SrAlGe [P6̄m2] (r2SCAN structure) was studied in r2SCAN + spin-orbit coupling + Boltzmann transport with a constant relaxation time (remark: the same calculation in r2SCAN missed its lab check on Hall coefficients for a constant mean free path; the lattice has imaginary phonons at 295 K in one or more functionals; the mean Hall coefficient's sign depends on the scattering that is assumed), where its ordinary weak-field Hall coefficient at 295 K (negative if electron-like) (field along a) equals 0.593 ×10⁻¹⁰ m³/C, its ordinary weak-field Hall coefficient at 295 K (negative if electron-like) (field along c) equals -0.366 ×10⁻¹⁰ m³/C and its ordinary weak-field Hall coefficient at 295 K (negative if electron-like) (averaged over directions) equals 0.273 ×10⁻¹⁰ m³/C.
Within CCSD(T)//ωB97X-D3(BJ), I-atom loss on electron ionization of gaseous CClBr₂I (products: CClBr₂⁺ + I + 2 e⁻) is found to have a thermochemical threshold energy at 0 K of 9.54 eV.
Si(nPr)(OMe)3 adsorbed on Ru(0001), with a full layer of H in fcc hollows (coverage 0.63 per nm², intact) was studied in r2SCAN+rVV10, where its deformation energy of the surface equals 0.01 eV, its deformation energy of the adsorbate equals 0.07 eV, its interaction energy of the deformed adsorbate and surface equals -0.92 eV and its nonlocal dispersion term of the adsorption energy equals -0.68 eV.
An In atom (bonded to 6 O at 2.15 to 2.28 Å) in amorphous In-Zn oxide (In:Zn = 1:1) (defect-free, quenched sample 1) was studied in HSE06 on r2SCAN geometries (remark: such values missed their lab check, which had only other elements; a learned potential made the glass), where its quadrupole coupling C_Q of ¹¹⁵In equals 97 MHz.
Within r²SCAN, an O atom (bonded to 4 In; 2.88 Å from the defect) at an O vacancy holding one H (charge +1; as H on metal; the missing O was bonded to 3 In; nearest metals In at 2.3 Å, In at 2.7 Å, In at 2.8 Å, In at 2.8 Å and In at 3.6 Å) in amorphous In2O3 (remark: such values missed their lab check; a learned potential made the glass) is found to have a quadrupole coupling C_Q of ¹⁷O of -2.19 MHz and a field-gradient asymmetry η of 0.73.
Within HSE06+rVV10 on r2SCAN+rVV10 geometries, V/1H-WS₂ free-standing monolayer with one S2 double vacancy, both S atoms of a column removed (one V atom) (remark: the same calculation in r2SCAN+rVV10 missed its lab check) is found to have a binding energy (at its deepest site, against the free atom, positive if bound) of 3.30 eV, an energy relative to the free atom (at the transition state for passing through) of 0.33 eV, an energy relative to an adatom on the pristine sheet (at its deepest site) of -1.77 eV and an energy relative to an adatom on the pristine sheet (at the transition state for passing through) of 1.85 eV.
Within harmonic transition-state theory on rev-vdW-DF2, C₂H₂(ads) → CHC(ads) + H(ads) on the Cu(111) surface (remark: this method missed its lab check on barriers) is found to have a log10 of the forward rate constant in s⁻¹ (200 °C) of -2.6, a log10 of the forward rate constant in s⁻¹ (300 °C) of 0.3, a log10 of the forward rate constant in s⁻¹ (400 °C) of 2.3, a log10 of the backward rate constant in s⁻¹ (300 °C, per site at unit coverages) of 4.5 and a log10 of the reaction probability per collision from the gas (300 °C) of -3.9.
Rh(acac)(CO) adsorbed on Si-terminated MnP-type RhSi(011) (axes b < a < c) (acac: acetylacetonate) was studied in rev-vdW-DF2, where its shortest bond from adsorbate Rh to surface Si equals 2.28 Å, its shortest bond from adsorbate Rh to surface Rh equals 2.79 Å, its shortest bond from adsorbate O to surface Si equals 1.71 Å, its longest C-C bond length within the adsorbate equals 1.50 Å, its longest C-O bond length within the adsorbate equals 1.33 Å and its Rh-O bond length within the adsorbate equals 2.11 Å.
An O atom (bonded to 1 Ga and 3 Zn at 1.85 to 2.09 Å) in amorphous phase of InGaZnO₄ (3 K/ps quench) (defect-free, quenched sample 4) was studied in r2SCAN with semicore states (remark: such values missed their lab check; a learned potential made the glass), where its quadrupole coupling C_Q of ¹⁷O equals -3.13 MHz.
Within PBEsol ΔSCF on r2SCAN+rVV10 geometries, a Cl atom (bonded to Si) of intact adsorbed SiCl4 on bare Rh(111) (coverage 1.01 per nm²) (remark: its lab check passed, but had no case like this; at best metastable, as a reacted form is lower; a charge-transfer final state, so the main line may lie higher) is found to have a core-level Cl 2p3/2 binding energy (from the Fermi level, calibrated to one measured line) of 200.47 eV.
The band of the antisymmetric C-H stretch of CH3 bonded to Si (2 modes per cell) at the reacting site after the step O-H* + SiMe2(NMe2)2 → O-SiMe(NMe2)2* + CH4 on SiO₂(101) (α-cristobalite, 4.9 single silanols/nm²) (1.6 nm² cell) was studied in GGA-PBEsol (remark: not checked against measurements; the product may have lower forms), where its infrared intensity (per cell, field normal to the surface) equals 2.0 km/mol.
the gas-phase dissociative electron attachment e⁻ + GaMe2(SH) → GaMe(SH) + CH3⁻ was studied in r2SCAN-D4//ωB97X-D3(BJ) (remark: not checked against measurements), where its thermochemical threshold energy at 0 K equals 3.06 eV.
Within r2SCAN on r2SCAN+rVV10 geometries, a surface O atom (bonded to H and 2 Hf; 0.1 Å above the adsorbate-free surface's top heavy atom) beside reacted HBr (split into Br (on Hf) and H (on O)) on bare (1̄11) surface of monoclinic HfO₂ (coverage 0.76 per nm²) (remark: other products may be lower) is found to have a Bader charge of O (ground state) of -1.31 e and a Bader charge of O (with the core hole, counting its charge) of -0.84 e.
Within r²SCAN, O vacancy with added H near the amorphous SiO₂/amorphous InGaZnO₄ interface (model 2) (2.1 Å into the amorphous InGaZnO4 from interface 2) (remark: one site in one model; shallow levels aren't counted; the passivant doesn't stay bonded at the defect; its depth differs with its charge) is found to have a stable charge across the gap of amorphous InGaZnO4 of 3 e.
A defect pair of a Co interstitial defect and substitutional C (Coᵢ–C_{Si}) in diamond cubic silicon [Fd3̄m] (charge 0, spin 1/2, about C2v symmetry, nucleus: Si with 4 Si at 2.36 to 2.44 Å, 4.7 Å from the atom with the most spin, mean of 2 alike) was studied in HSE (remark: the isotropic part lacks core polarization), where its isotropic ²⁹Si hyperfine coupling a equals 8.73 MHz and its axial ²⁹Si hyperfine coupling b (A∥ = a + 2b) equals -0.09 MHz.
wz-AlN:Mg,V with 25% Mg and 12.5% V as percentages of all cation sites (stress-free, one quasi-random Al30Mg12V6N48 cell, single domain) was studied in LDA (remark: the same calculation in r2SCAN+rVV10 missed its lab check; the gap is narrow, which makes responses unsure), where its piezoelectric constant d33 equals 13.5 pm/V, its piezoelectric constant d31 equals -5.0 pm/V, its piezoelectric constant d15 equals -2.8 pm/V and its piezoelectric constant d33,f of a clamped film (along c) equals 8.43 pm/V.
O atom loss from gaseous MoOCl₃ to form MoCl₃ was studied in ωB97M-V//ωB97X-D3(BJ) (remark: not checked against measurements), where its bond dissociation energy at 0 K equals 5.81 eV.
an N vacancy near the interface of Si3N4 on the polar faces of GaN (1.2 Å into the amorphous Si3N4 from interface 1, the Ga face, (0001), of GaN against Si3N4, at a site bonded to 1 Ga + 2 Si) was studied in HSE (remark: one site in one model; the glass itself may hold the carrier; this method missed its lab check; includes rebonding), where its vertical level above valence band of GaN (charge 0 to -1) equals 4.04 eV, its relaxation energy after the vertical transition (charge 0 to -1) equals 1.15 eV, its vertical level above valence band of GaN (charge -1 to 0) equals 1.37 eV, its relaxation energy after the vertical transition (charge -1 to 0) equals 1.53 eV and its mass-weighted displacement ΔQ between the charge states (0/-1) equals 8.3 amu^½ Å.
an isolated pair of neutral Ru and Ba atoms (lowest electronic state found, the interaction energy over the bare nuclei's repulsion) was studied in scalar-relativistic r2SCAN (remark: not checked against measurements), where its screening function (0.8 Å apart) equals 0.0150, its screening function (0.9 Å apart) equals 0.0107, its screening function (1 Å apart) equals 0.00744, its screening function (1.1 Å apart) equals 0.00509, its screening function (1.2 Å apart) equals 0.00343 and its screening function (1.3 Å apart) equals 0.00227.
Within ωB97X-D3(BJ), gaseous AlCl3(SMe2) (name: trichloro(dimethyl sulfide)aluminium) is found to have a largest Cl-Al-S angle of 102 degrees.
Within ωB97M(2)//PBE0-D3(BJ), the gas-phase reaction [BCl2(OtBu)]2 → 2 BCl2(OtBu) (remark: not checked against measurements) is found to have a dissociation enthalpy at 298 K of 48.2 kJ/mol.
Within TASK, MgAlSi [Pnma] (remark: not checked against measurements) is found to have a product ρλ of resistivity and mean free path (constant mean free path, along a) of 47.5 ×10⁻¹⁶ Ω m², a product ρλ of resistivity and mean free path (constant mean free path, along b) of 10.5 ×10⁻¹⁶ Ω m², a product ρλ of resistivity and mean free path (constant mean free path, along c) of 13.5 ×10⁻¹⁶ Ω m² and a product ρλ of resistivity and mean free path (constant mean free path, averaged over directions) of 15.8 ×10⁻¹⁶ Ω m².
Within PBEsol on rescaled r2SCAN geometries, a F interstitial defect (Fᵢ) in titanium [P6₃/mmc] (under 1 bar of F2, if no compound forms) (remark: not checked against measurements; beyond the dilute limit, so only a formal value) is found to have a log10 of the solubility in F atoms per host atom (100 °C) of 43.2, a log10 of the solubility in F atoms per host atom (400 °C) of 22.1 and a log10 of the solubility in F atoms per host atom (800 °C) of 12.3.
H_i in a-In-Ga-Zn-O (In:Ga:Zn = 2:1:1) (charge -1, as a hydroxyl whose O is bonded to Ga at 1.89 Å, In at 2.27 Å, In at 2.37 Å, with the next O 1.51 Å from H) was studied in r²SCAN (remark: a learned potential made the glass; this method's wavenumbers just missed their lab check), where its harmonic O-H stretch wavenumber equals 2746 cm-1, its O-H bond length equals 1.010 Å and its Bader charge of H equals 0.62 e.
Within HSE, P on As's site in cubic BAs [F-43m] (neutral) is found to have a distance from P to B (the 4 nearest B) of 1.99 Å and a stretching force constant between P and B (the 4 nearest B) of 8.6 eV/Å².
An O atom (bonded to 4 Hf at 2.12 to 2.29 Å; 4.1 Å into the amorphous HfO2 from the electrode's outer plane) in a stack of amorphous HfO2 between TaN(001) electrodes was studied in r²SCAN (remark: one small model of the interface), where its Bader charge of O (ground state) equals -1.36 e and its gain of electrons on the atom with a core hole (in the bands within about 1 eV of the Fermi level) equals 0.00.
The reaction MoF6 → MoF5* + F* (dissociative adsorption) on uncovered (0001) face of alpha-phase Al₂O₃ (1.37 nm² cell) was studied in r2SCAN+rVV10 (remark: this method missed its lab check on barriers; a barrierless path may exist; a lower path may exist; the path was followed in a higher electronic state; the saddle covers only part of the step; the saddle may be that of another motion), where its transition-state energy (relative to the separated reactants) equals -0.68 eV.
Si2Cl6 adsorbed on a full inhibitor layer of (dimethylamino)trimethylsilane (bound by SiMe3(NMe2) → SiC5H14N* + ½ H2; 2.0 per nm²), less one molecule per cell, on W(110) (clean surface) (1.48 nm² cell) was studied in transition-state theory on optB88-vdW//r2SCAN+rVV10 (remark: not checked against measurements; its electronic state is in doubt; with estimated vibrations), where its Arrhenius activation energy of molecular desorption (400 °C) equals 0.91 eV, its log10 of the rate constant of molecular desorption in s⁻¹ (250 °C) equals 8.1, its log10 of the rate constant of molecular desorption in s⁻¹ (400 °C) equals 10.1 and its log10 of the rate constant of molecular desorption in s⁻¹ (550 °C) equals 11.3.
Within scalar-relativistic ωB97M-V, a pair of neutral Sr and Y atoms in vacuum (lowest electronic state found, classical scattering by the repulsive part of the potential, by centre-of-mass energy) (remark: not checked against measurements) is found to have a momentum-transfer cross section (at 100 eV) of 5.19 Å², a momentum-transfer cross section (at 300 eV) of 3.14 Å², a momentum-transfer cross section (at 1000 eV) of 1.62 Å² and a momentum-transfer cross section (at 3000 eV) of 0.840 Å².
the rutile polymorph of TiO₂ ((111) film strained 25% of the way to the lattice of SnO2, space group C2) was studied in r2SCAN+rVV10 (remark: not checked against measurements; its symmetry isn't settled), where its share of O in the valence band edge equals 0.96 and its share of Ti in the conduction band edge equals 0.96.
SrPd2P2 [I4/mmm] (r2SCAN structure) was studied in r2SCAN + spin-orbit coupling + Boltzmann transport with a constant mean free path (remark: the same calculation in r2SCAN missed its lab check; the mean Hall coefficient's sign depends on the scattering that is assumed), where its ordinary weak-field Hall coefficient at 295 K (negative if electron-like) (field along a) equals 0.196 ×10⁻¹⁰ m³/C, its ordinary weak-field Hall coefficient at 295 K (negative if electron-like) (field along c) equals 0.204 ×10⁻¹⁰ m³/C and its ordinary weak-field Hall coefficient at 295 K (negative if electron-like) (averaged over directions) equals 0.198 ×10⁻¹⁰ m³/C.
Within CCSD(T)//PBE0-D3(BJ), the gas-phase reaction ZrF4 + H2S → ZrF3(SH) + HF (remark: not checked against measurements; the saddle lies below the separated products; the barrier from the reactants' complex may be much higher) is found to have an activation enthalpy at 298 K (one step, from separated reactants) of 55.4 kJ/mol.